Computed values

r²SCAN predicts that Co3Cu in P-6m2 has a magnetic moment per atom of 1.32 μB/atom. GGA-PBEsol predicts that Fe2NiZnN in P4/mmm, No. 123 has a magnetic moment per atom of 0.75 μB/atom. rev-vdW-DF2 predicts that Y2Sc2O in P4/mmm, No. 123 (at 2 GPa) has a density of states N(E) averaged over approximately E_F ± 0.2 eV of 1.068 states/eV per atom. PBEsol+DMFT gives Zr4Rh4SbAs3 in P-43m, No. 215 a highest long-lived on-site d-electron moment in the paramagnetic (PM) phase of 0.019 μ_B and a largest instantaneous d-electron local moment of 1.185 μ_B. PET-OMat-S (machine-learned potential) predicts that MnPt7 in R-3m, No. 166 has a volume of 15.4 Å^3/atom. AM05 gives Y2PdMn3In4 in P-4m2, No. 115 (remark: doubtful: it includes the strain energy of another functional's geometry) a ΔE_f of -0.01 eV atom⁻¹. DFT-LDA gives In2NAs in P3m1, No. 156 a density of states N(E) averaged over approximately E_F ± 0.2 eV of 0.231 states/eV per atom. r²SCAN gives chromium sesquiselenide in P-31c, No. 163 ((0001) biaxial strain, ε = +3%) a magnetic moment per atom of 1.20 μB/atom. GGA-PBEsol predicts that W3Si2 in P4/mbm, No. 127 has a density of states N(E) averaged over approximately E_F ± 0.2 eV of 0.560 states/eV per atom, a polycrystalline shear modulus in the Voigt-Reuss-Hill approximation of 87.71 GPa, a Young's modulus (Voigt–Reuss–Hill average) of 237.2 GPa, an elastic stiffness c11 of 340.9 GPa, an elastic stiffness c12 of 245.9 GPa and an elastic stiffness c13 of 224.5 GPa. r²SCAN gives LaFeIrSi2 in F222, No. 22 (F222-ordered) a ΔE_f of -0.81 eV atom⁻¹. HSE predicts that Ta5Mo3N8 in Amm2 has a density of states N(E) averaged over approximately E_F ± 0.4 eV of 0.331 states/eV per atom. r²SCAN gives kyanite (Al2SiO5) in P-1, No. 2 (uniaxially strained by +3% along [010], zero transverse strain) a calculated direct gap E_g,dir of 6.410 eV. As measured, unstrained Al2SiO5 (kyanite, P-1) has a band gap of 9.4 eV (300 K, normal-incidence specular reflectance).